When SrNiIn4 (Cmcm) is calculated with HSE, the calculated bandgap is 0.00 eV.
We ran DFT-LDA on the v_{Br}⁰ defect (site 1 of 2) in Cu2HgBr3I (Cm) (vs. pure elements, 35 atoms/cell) (remark: doubtful: it includes the strain energy of another functional's geometry) and found that its formation energy is 2.25 eV.
We ran DFT-LDA on Hf2TaS5Te (Cm) and found that its density of states within about 0.2 eV of the Fermi energy is 0.349 states/eV per atom.
We ran HSE on TaNbRu5Co (P4/mmm) and found that its density of states within about 0.4 eV of the Fermi energy is 0.840 states/eV per atom.
When Sc4Pd2CuIn (R-3m) is calculated with GGA-PBEsol, the ΔEf is -0.62 eV per atom.
When the (110) surface of Cs2WBr6 (Fm-3m) (11.2 Å film) is calculated with mBEEF (remark: doubtful: it includes the strain energy of another functional's geometry), the γ_surf is 0.13 J m⁻².
We ran HSE06+D3(BJ) on AlSCl (P21/m) and found that its calculated max. energy gap near EF is 4.954 eV and its calculated occupied-unoccupied gap is 4.954 eV.
We ran r²SCAN on NaFeGe2O6 (001) (C2/c) (5.3 Å slab) (remark: not the ground state) and found that its γ_surf is 1.23 J m⁻².